cubic CdO2 in Pa-3 by r2SCAN => magnetic moment per atom 0.00 Bohr magnetons per atom
hexagonal HgZn2 in P6/mmm by r2SCAN+rVV10 => calculated density 10.22 g/cc, E_compound − E_competing phases 184 meV/atom, crystal binding energy relative to isolated atoms 1.19 eV per atom, DOS at the Fermi level 0.26 per eV per atom